In3Al2P5 (I-4m2), +2% biaxial strain in the (001) plane, other dimensions held
functional: DFT (PBEsol)
remark: doubtful
static dielectric constant: 13

wurtzite beryllium monoxide (P6_3mc), +2% strain along [1-100], no Poisson relaxation
functional: DFT (PBEsol)
static dielectric constant: 7
lab value: unstrained BeO (P63mc): static permittivity = 6.6 (microwave)

alpha-Ga4GeO8 (C2/m)
functional: r2SCAN meta-GGA
static dielectric constant: 10

NaZnSH (R-3m)
functional: DFT (PBEsol)
static dielectric constant: 9

K6B2AsP3 (P1)
functional: r2SCAN meta-GGA
static dielectric constant: 9

MgS (magnesium monosulfide) (R3m)
functional: r2SCAN meta-GGA
static dielectric constant: 6
lab value: MgS (rock salt, Fm-3m): static permittivity = 11

GaPbIO6 (P312), biaxially strained by +1% in the (0001) plane
functional: DFT (PBEsol)
static dielectric constant: 18

Ba2S3 (Cmc2_1)
functional: r2SCAN meta-GGA
static dielectric constant: 18

Na2SrO2 (P-3m1)
functional: r2SCAN meta-GGA
static dielectric constant: 10

ZnGaAlS2O2 (C2)
functional: DFT (PBEsol)
static dielectric constant: 8

RbZnInBr6 (P312)
functional: DFT (PBEsol)
static dielectric constant: 8

SrH4O2BrCl (Cm)
functional: r2SCAN meta-GGA
static dielectric constant: 5

Mg2ZnCdPt2O8 (Imm2), -0.5% uniaxial deformation along [010]
functional: DFT (PBEsol)
remark: doubtful
static dielectric constant: 10

Rb2TeCl4I2 (I4/mmm), 4.5 GPa
functional: DFT (PBEsol)
static dielectric constant: 10

SrCu2SiS4 (I-42m), +3.6% biaxial strain in (001), no Poisson relaxation
functional: r2SCAN meta-GGA
static dielectric constant: 13

LaYTa2O8 (C2)
functional: DFT (PBEsol)
static dielectric constant: 21

GaN (gallium mononitride)
functional: r2SCAN meta-GGA
static dielectric constant: 10
lab value: static permittivity = 8.9 (wurtzite)

ZrMo2O8 (Pmn21)
functional: r2SCAN meta-GGA
static dielectric constant: 12

SrCu2O2 (I41/amd)
functional: DFT (PBEsol)
static dielectric constant: 15

MgZn3Ge4O12 (C2)
functional: r2SCAN meta-GGA
static dielectric constant: 10

RbBrF2 (R-3m), biaxially strained by -2.25% in the (0001) plane
functional: PBEsol+D3(BJ)
static dielectric constant: 5

Mg3ZnSTe3 (Pmm2)
functional: r2SCAN meta-GGA
static dielectric constant: 8

SrCdS2O8 (R-3), in the unit cell of SrMgS2O8
functional: r2SCAN meta-GGA
static dielectric constant: 8

Ba3In2O6 (I4/mmm), +2% strain along [110], no Poisson relaxation
functional: r2SCAN meta-GGA
static dielectric constant: 25

Sr2AuO2Cl (R-3m)
functional: r2SCAN meta-GGA
static dielectric constant: 8

MgCdZn2Se4 (I-42m)
functional: DFT (PBEsol)
remark: doubtful
static dielectric constant: 10

RbLiZnSe2 (I-4m2)
functional: DFT (PBEsol)
static dielectric constant: 10

alpha-PbO2-type tin(IV) oxide (Pbcn), biaxially strained by +1.6% in the (001) plane
functional: DFT (PBEsol)
remark: doubtful
static dielectric constant: 13
lab value: unstrained SnO2 (cassiterite, P42/mnm): static permittivity = 14 (natural mineral grains)

SrTiO3 (R-3), -1.5% biaxial strain in the (10-10) plane
functional: DFT (PBEsol)
static dielectric constant: 17
lab value: unstrained SrTiO3 (Pm-3m): static permittivity = 310 (293 K)

Ba2HgO2Cl2 (C2/m)
functional: DFT (PBEsol)
static dielectric constant: 11

TiSi2O6 (P-31m)
functional: DFT (PBEsol)
static dielectric constant: 28

Sc4Si3GeO14 (Pm)
functional: DFT (PBEsol)
static dielectric constant: 14